Calculated properties

We ran r2SCAN on MgHg3ZnTe5 (R3m) (at 3 GPa) and found that its unit-cell parameter a is 4.465 Å, its c-axis lattice parameter is 55.05 Å, its ρ_calc is 6.967 g/cm3, its average distance from each atom to its closest neighbor is 2.721 Å, its shortest Zn nearest-neighbour distance is 2.618 Å and its d_max from Zn to its first coordination shell is 2.679 Å.
When ordered Mg₀.₂₅Zn₀.₇₅Se₀.₅Te₀.₅ (P3m1) (pressurized to 6 GPa) is calculated with HSE06, the unit-cell parameter a is 4.076 Å, the c-axis lattice parameter is 13.64 Å, the ρ_calc is 5.361 g/cm3, the average distance from each atom to its closest neighbor is 2.478 Å, the shortest Mg nearest-neighbour distance is 2.631 Å and the d_max from Mg to its first coordination shell is 2.685 Å.
When lithium silver chloride (LiAgCl₂) (P4̄m2) is calculated with PBEsol, the unit-cell parameter a is 4.023 Å, the c-axis lattice parameter is 5.606 Å, the ρ_calc is 3.399 g/cm3 and the average distance from each atom to its closest neighbor is 2.411 Å.
When GaBr₂I (C2/m) is calculated with HSE06+D3, the unit-cell parameter a is 12.91 Å, the b lattice parameter is 8.074 Å, the c-axis lattice parameter is 7.720 Å, the ρ_calc is 3.606 g/cm3, the average distance from each atom to its closest neighbor is 2.373 Å and the lattice angle β of the conventional cell is 125.3 deg.
We ran r2SCAN on cadmium mercury sulfide (CdHg₂S₃) (Cmc2₁) and found that its unit-cell parameter a is 12.54 Å, its b lattice parameter is 7.244 Å, its c-axis lattice parameter is 6.822 Å, its ρ_calc is 6.534 g/cm3, its average distance from each atom to its closest neighbor is 2.550 Å and its mean interatomic distance between sulfur and its 4 nearest neighbouring atoms is 2.560 Å.
When Cd4SSe3 (R3m) (-1% biaxial strain in the (0001) plane) is calculated with HSE06, the unit-cell parameter a is 4.254 Å, the c-axis lattice parameter is 42.51 Å, the ρ_calc is 5.374 g/cm3, the average distance from each atom to its closest neighbor is 2.606 Å, the shortest Se nearest-neighbour distance is 2.636 Å and the d_max from Se to its first coordination shell is 2.658 Å.
We ran r2SCAN on hexagonal CdSe (uniaxial [112̄0] strain of -2.25%) and found that its unit-cell parameter a is 4.354 Å, its c-axis lattice parameter is 7.120 Å, its ρ_calc is 5.531 g/cm3, its average distance from each atom to its closest neighbor is 2.649 Å, its shortest Cd nearest-neighbour distance is 2.649 Å and its d_max from Cd to its first coordination shell is 2.659 Å. Measurements on unstrained CdSe (cadmoselite, wurtzite type, P63mc) find a density of 5.66 g/cm³ (X-ray density). Measurements on unstrained CdSe (wurtzite, P63mc) find a = 4.3, c = 7.007 Å.
We ran r2SCAN on β-WB (Cmcm) and found that its unit-cell parameter a is 3.162 Å, its b lattice parameter is 8.458 Å, its c-axis lattice parameter is 3.095 Å, its ρ_calc is 15.62 g/cm3, its average distance from each atom to its closest neighbor is 2.092 Å and its shortest B nearest-neighbour distance is 1.862 Å. When it is measured, a = 3.19 Å (oC8, on the paper's own axes) and the density is 15.73 g/cm³ (orthorhombic high-temperature form).